First-principles data

r²SCAN gives titanite-type CaGe2O5 (space group C2/c) an electron effective mass m* of 0.36 m_0. r2SCAN+rVV10 predicts that HgFr4P2 (space group R-3m) has an electron effective mass m* of 0.26 m_0. r2SCAN+U+rVV10 gives FeNa4Cl6F (space group F-43m) an electron effective mass m* of 50.00 m_0. r2SCAN+rVV10 gives URb2S2Br2 (space group I4/mmm) an electron effective mass m* of 5.00 m_0. r2SCAN+U gives IrCoSr3O6 (space group C2/c) an electron effective mass m* of 22.00 m_0. r²SCAN predicts that ReLi5O6 (space group C2/m) has an electron effective mass m* of 1.90 m_0. r²SCAN predicts that SrCu4TiO17P4 (space group P4212) has an electron effective mass m* of 12.00 m_0. r2SCAN+rVV10 predicts that BeAg2Cl4 (space group I-42m) has an electron effective mass m* of 0.41 m_0.